[HSE06 on r²SCAN geometries] In-Ga-Zn oxide (amorphous, 3:1:1 metal atomic ratio), Zn atom (with a share of the trapped electrons; neighbours O at 1.98 and 1.99 Å; nearest metal In at 2.55 Å; 5.41 Å from the defect) at interstitial H (charge -1; as a hydroxyl; nearest metals Ga at 2.5 Å, In at 2.7 Å, Ga at 2.7 Å, In at 2.9 Å and Ga at 3.1 Å) (remark: such values missed their lab check; a learned potential made the glass; it may ionize in a larger cell; metals trap two of the electrons, and in HSE06 such forms are almost never as stable as charge +1; includes a lasting rearrangement of the glass): quadrupole coupling C_Q of ⁶⁷Zn = 34.1 MHz, field-gradient asymmetry η = 0.13